Calculated properties

| formula | system | theory | remark | reaction energy of the conversion [eV] |
|---|---|---|---|---|
| bare anatase TiO2(101) | reaction Ti* + 2 AlCl3(g) → [2 Al in Ti's place, with 2 Cl adsorbed]* + TiCl4(g) at a top Ti atom (originally bonded to 5 O), lateral cell area of 1.55 nm² | HSE06-D3(BJ)//r2SCAN+rVV10 | not checked against measurements | -3.49 |